Computed values

- oxygen vacancy in amorphous indium–gallium–zinc oxide (In:Ga:Zn atomic ratio 2:3:1), 4-site average, 2 In + 2 Ga around O: HSE06 (remark: a learned potential made the glass; not checked against measurements; the RPA puts such levels lower in energy; some of its traps are shallow in r2SCAN, and may ionise in a larger cell) charge-state transition level (2+/0) under the CBM -0.40 eV, energy of the conduction band minimum relative to the (+2/0) transition level, after any downhill hop at each charge -0.34 eV, +2/0 charge transition level below the conduction-band edge, without any site change between charge states 0.17 eV
- TiO<sub>2</sub> in the rutile structure, (101) film strained 50% of the way to the lattice of WO2, space group P1, the ideal rutile cell's axes: r²SCAN+rVV10 (remark: not checked against measurements; its symmetry isn't settled) a-axis lattice constant 4.608 Å, b-axis length 4.736 Å, lattice parameter c 2.935 Å, volume per f.u. 32.01 Å3, maximum deviation of the cell angles from 90° 1.6 degrees
- the gas-phase dissociative electron attachment e⁻ + SiH2FI → SiH2F⁻ + I: B2GP-PLYP-D3(BJ)//ωB97X-D3(BJ) (remark: not checked against measurements) reaction threshold energy from thermochemistry at 0 K 1.92 eV
- SiCl* on W(110), surface cell area 1.14 nm²: optB88-vdW//rev-vdW-DF2 (remark: a forced packing, past saturation) E<sub>f</sub>/adsorbate (mean) at 12.3 per nm², gas references SiH<sub>4</sub>, HCl and H<sub>2</sub> -1.42 eV, E<sub>f</sub>/adsorbate (mean) at 14.1 per nm², gas references SiH<sub>4</sub>, HCl and H<sub>2</sub> -0.62 eV
- the gas-phase reaction TiCl4(AsH3) → TiCl4 + AsH3: CCSD(T)//PBE0-D3(BJ) (remark: not checked against measurements) DH_298 (bond dissociation enthalpy) 4.4 kJ/mol
- Ta(NtBu)(NEt2)3 adsorbed on bare Ir(111), 0.63 intact molecules per nm²: vdW-DF2 shortest adsorbate–surface Ta–Ir distance 2.65 Å
- 3C-SiC [F-43m], interstitial Ru: HSE06 (remark: a lower state may be missing; a less sure level; may be too deep; less sure for a partly filled d or f shell; this method missed its lab check) charge-state transition level (2+/+) referenced to the VBM 1.90 eV, charge-state transition level (2+/+) under the CBM 0.33 eV
- pristine α-Al<sub>2</sub>O<sub>3</sub>(0001), surface O atom (bonded to 3 Al, and to Al of the adsorbate; 0.1 Å below the adsorbate-free surface's top heavy atom) beside intact adsorbed AlEt3, at a coverage of 0.73/nm²: HSE06 ΔSCF on r²SCAN+rVV10 geometries (remark: its lab check passed, but had no case like this; at best metastable, as a reacted form is lower) O 1s core-level binding energy (CLBE, from the surface's pre-adsorption vacuum level, aligned to one measured peak) 536.14 eV, oxygen 1s core-electron binding energy shift (ΔCEBE) from the same level in the substrate 0.91 eV
- freestanding (001)-oriented tetragonal ZrO<sub>2</sub> (P42/nmc) thin film with a thickness of 6 cation layers, indices for (a, b, c) = (3.6, 3.6, 5.2) Å, 2 HF(ads) per 26 Å² on each side: r²SCAN+rVV10 (remark: not checked against measurements; it may have no barrier to the lower form; sensitive to the arrangement of H; only metastable; the k-mesh can miss a band edge) mean IE of the two faces 7.67 eV, mean of the top- and bottom-surface EAs 3.29 eV, theoretical energy gap (counting any surface states) 4.39 eV
- clean TiN(100), MoCl5 adsorbed on a full inhibitor layer of butyltrihydroxysilane (bound by Si(nBu)(OH)3 → SiC4H11O3* + ½ H2; 5.6 per nm²), 1.78 nm² supercell: r²SCAN+rVV10 (remark: not checked against measurements; the adsorbed precursor is ionized, so this holds only at about one per cell) energy of molecular adsorption, with negative values meaning bound -0.95 eV
- hcp Ru(0001) / 3.5 O atoms per nm² / fcc Rh(111) junction, from bottom to top, strain no more than 0.3%, close-packed rows aligned: r²SCAN + Landauer transport (remark: this method missed its lab check on sharp joins of pure metals; an idealized interface; it has moments that may be an artifact; a lower structure may exist) specific resistance 0.423 fΩ m², mean electron reflection probability for incidence from the lower Ru 38.2 %, mean electron reflectance for downward incidence from the upper Rh 51.4 %, Landauer conductance divided by cross-sectional area 1.058 ×10¹⁵ S/m²
- the aqueous cleavage of the Si-O bond of SiH3-OH by F⁻, 3 further explicit waters, etchant at 1 mol/L, associative path: ωB97M-V/C-PCM//B3LYP-D4 (remark: this method missed its lab check; no saddle was found, so a constrained structure stands in for it) Gibbs energy of the Si–O cleavage/H-transfer transition state TS2 at 25 °C relative to the reactants at infinite separation 84.5 kJ/mol
- In<sub>2</sub>O<sub>3</sub> (amorphous), O atom (bonded to 4 In; 2.92 Å from the defect) at an O vacancy holding one H (charge +1; as H on metal; the missing O was bonded to 3 In; nearest metals In at 1.9 Å, In at 2.0 Å, In at 2.9 Å, In at 3.6 Å and In at 3.7 Å): HSE06 on r²SCAN geometries (remark: such values missed their lab check; a learned potential made the glass) ¹⁷O C_Q -3.13 MHz
- HfZrO4 [Pc], Ti on Hf's site, an ordered alloy, in its lowest form at each charge: r2SCAN (remark: not checked against measurements) relaxation volume ΔV<sub>rel</sub> of the 0 charge state -3.8 Å3, strain derivative of the formation energy in charge state 0 under tensile biaxial strain in the (001) plane 70 meV/%, formation energy change per unit tensile strain under [100] uniaxial stress, defect charge 0 8 meV/%
- gas-phase dissociation NiCp(OH)⁺ → NiCp⁺ + OH: ωB97M-V//ωB97X-D3(BJ) (remark: not checked against measurements; spin-contaminated) 0 K dissociation energy 2.66 eV
- the gas-phase dissociative electron attachment e⁻ + IrF2 → IrF + F⁻: r²SCAN-D4//ωB97X-D3(BJ) (remark: not checked against measurements) reaction threshold energy from thermochemistry at 0 K 1.48 eV
- fcc-Rh(111) + 1 Si adatom/cell, slab cell with in-plane area A = 100 Å^2: LAK + Boltzmann transport (remark: the same calculation in r2SCAN missed its lab check) non-specularity 1 − p of electron scattering (0 if specular) 0.781, thickness-normalised excess resistivity Δρ·d for one surface of a thick film 4.04 μΩ cm nm, effective diffuse-scattering area per defect 12.7 Å², defect-induced increase in the resistivity-thickness product, scaled to a defect density of 1 nm⁻² 0.66 μΩ cm nm
- low-density a-InGaZnO<sub>4</sub> (ρ = 5.53 g/cm³), In atom (bonded to 5 O at 2.07 to 2.28 Å), defect-free, melt-quenched sample 8: r2SCAN (remark: such values missed their lab check, which had only other elements; a learned potential made the glass) ¹¹⁵In NQCC (C_Q) -253 MHz, asymmetry η<sub>Q</sub> of the quadrupole coupling tensor 0.78
- BN [F-43m], Cu on B's site, charge -2, no free-carrier scattering, 1e20 defects/cm³: PBEsol (partly with r²SCAN force constants) + T-matrix and Boltzmann transport (remark: the same calculation in r2SCAN missed its lab check on dopants that give free carriers; the defect's scattering is probably a little low; from a small supercell, whose images affect the defect strongly) κ<sub>lat</sub> at 300 K with the defect modeled as a pure force-constant perturbation 476 W m⁻¹ K⁻¹
- N vacancy near the interface of SiO<sub>2</sub> on Si<sub>3</sub>N<sub>4</sub>, within a-Si<sub>3</sub>N<sub>4</sub>, 3.1 Å beyond interface 1, first shell of 3 Si: HSE06 (remark: one site in one model; not converged with the cell's size; this method missed its lab check) (-1/-3) charge transition level above the VBM of amorphous Si<sub>3</sub>N<sub>4</sub> 3.38 eV, thermodynamic transition level (-1/-3), energy below the conduction band minimum of amorphous Si<sub>3</sub>N<sub>4</sub> 1.06 eV, (-1/-3) charge transition level above the VBM of amorphous SiO<sub>2</sub> 5.80 eV, thermodynamic transition level (-1/-3), energy below the conduction band minimum of amorphous SiO<sub>2</sub> 1.68 eV
- an N dangling bond (backed by three Ga) near the interface of Si3N4 on the polar faces of GaN, 0.9 Å into the GaN from interface 2, the N face, (000-1), of GaN against Si3N4, total charge 0, reaction: N-H + H′2 → N-H′ + HH′: HISS + transition-state theory with a kT/h prefactor (remark: one path at one site in one model; more than one step, with one saddle converged; not checked against measurements) log10 of the ZPE-corrected forward rate constant in s⁻¹ at 125 °C -15.3, log10 of the ZPE-corrected forward rate constant in s⁻¹ at 400 °C -3.5, log10 k_−1 (k_−1 in s⁻¹, reverse step, ZPE-corrected) at 125 °C -6.4, log10 k_−1 (k_−1 in s⁻¹, reverse step, ZPE-corrected) at 400 °C 1.7
- aqueous [Ga(C3H3NS)(H2O)5]³⁺, octahedral, singlet, ligand bound by 1 ring N; ligand, in any protonation state: thiazole: B3LYP-D4/C-PCM with 12 explicit outer waters average distance from gallium to the nitrogen donor in the ligand's ring 2.063 Å, mean Ga–O(water) bond distance 1.998 Å, number of solute–outer water hydrogen bonds with the solute as donor 10, number of solute–outer water hydrogen bonds with the solute as acceptor 0.00
- e + Ir(NO) → NO+ + Ir- + e (ion-pair production, gas phase): PBE0-D3(BJ)//ωB97X-D3(BJ) (remark: not checked against measurements; includes a large, rough spin-orbit shift) reaction threshold energy from thermochemistry at 0 K 10.82 eV
- gas-phase reaction SiH3(NEt2) + HF → SiH2F(NEt2) + H2: r²SCAN-D4//PBE0-D3(BJ) (remark: not checked against measurements; the barrier from the reactants' complex may be much higher) one-step enthalpic barrier at 298 K, measured from the isolated reactants 75.6 kJ/mol
- SiCl<sub>4</sub>* → SiCl<sub>3</sub>* + Cl* on the Si-terminated TaSi<sub>2</sub>(10-12) surface: harmonic transition-state theory on r²SCAN+rVV10//rev-vdW-DF2 (remark: the same calculation in rev-vdW-DF2 missed its lab check on barriers) log10 k<sub>fwd</sub> (s⁻¹) at 200 °C 6.2, log10 k<sub>fwd</sub> (s⁻¹) at 300 °C 7.3, log10 k<sub>fwd</sub> (s⁻¹) at 400 °C 8.0, log₁₀(k_−1/s⁻¹), reverse step, per site with θ = 1 for each reacting adsorbate, T = 300 °C -1.9, log10 of the reaction probability per incident gas molecule at 300 °C -5.1
- the gas-phase reaction Hf(MeCp)(OtBu)3 → Hf(MeCp)(OtBu)2 + OtBu: ωB97M(2)//PBE0-D3(BJ) (remark: not checked against measurements) DH_298 (bond dissociation enthalpy) 484.8 kJ/mol
- baddeleyite-type HfO<sub>2</sub>, Sn<sub>Hf</sub>, neutral charge state, defect density 1×10²⁰ cm⁻³: PBEsol (partly with r²SCAN force constants) + T-matrix and Boltzmann transport (remark: the same calculation in r2SCAN missed its lab check; the host's anharmonic force constants fit less well than usual) average phonon-defect relaxation rate 1/τ at 1.5 THz, mass mismatch only 0.14 ns⁻¹, average phonon-defect relaxation rate 1/τ at 2 THz, mass mismatch only 0.50 ns⁻¹, average phonon-defect relaxation rate 1/τ at 3 THz, mass mismatch only 3.5 ns⁻¹, average phonon-defect relaxation rate 1/τ at 4 THz, mass mismatch only 15 ns⁻¹, average phonon-defect relaxation rate 1/τ at 6 THz, mass mismatch only 25 ns⁻¹, average phonon-defect relaxation rate 1/τ at 8 THz, mass mismatch only 28 ns⁻¹
- gas-phase ion-pair dissociation e⁻ + GaClI<sub>2</sub> → GaClI⁺ + I⁻ + e⁻: CCSD(T)//ωB97X-D3(BJ) (remark: not checked against measurements) reaction threshold energy from thermochemistry at 0 K 7.57 eV
- aqueous W-O scission with H<sub>2</sub>SO<sub>4</sub> as the etching species (WO<sub>2</sub>(OH)-OWO<sub>2</sub>OH cluster for WO<sub>3</sub>), pathway with the new ligand coordinating to the metal first, 3 additional explicit waters, preformed etchant complex at 1 mol/L: PBE0-D3(BJ)/SMD//B3LYP-D4 (remark: this method missed its lab check; includes the metal's uptake of water; the metal may hold too few waters; forms with a further bridge, which can be much lower, were left out) G(product complex) − G(separated reactants) at 25 °C 2.2 kJ/mol
- [Ru(H<sub>2</sub>O)<sub>6</sub>]³⁺ + C<sub>3</sub>H<sub>3</sub>N<sub>2</sub>⁻ ⇌ [Ru(C<sub>3</sub>H<sub>4</sub>N<sub>2</sub>)(OH)(H<sub>2</sub>O)<sub>4</sub>]²⁺ + H<sub>2</sub>O in water, ligand, in any protonation state: imidazole: LC-ωPBE-D3(BJ)/SMD//B3LYP-D4 with no outer waters (remark: the same calculation in ωB97M-V/SMD missed its lab check; the method's mean absolute error on like measurements is 8.8 log units) lg K for complex formation at 25 °C 37.4
- Si, (C<sub>Si</sub> + H<sub>i</sub>) complex, total spin moment of 0 μB in the +1 charge state and 1 μB in the 0 charge state: HISS (remark: this method missed its lab check) charge-state transition level (+/0) referenced to the VBM 0.35 eV, charge-state transition level (+/0) under the CBM 1.08 eV
- zinc-blende Si<sub>0.5</sub>Ge<sub>0.5</sub> [F-43m], (V<sub>Si</sub> + H<sub>i</sub>) complex, an ordered alloy, charge -1, spin 1, about C3v symmetry, nucleus: Si with 4 Ge at 2.40 Å, 6.14 Å from the atom with the most spin, mean of 3 alike: r²SCAN on HSE06 geometries (remark: the isotropic part lacks core polarization) ²⁹Si Fermi contact term -4.72 MHz, axial spin-dipolar term b of the ²⁹Si A-tensor (A∥ = a<sub>iso</sub> + 2b) -0.68 MHz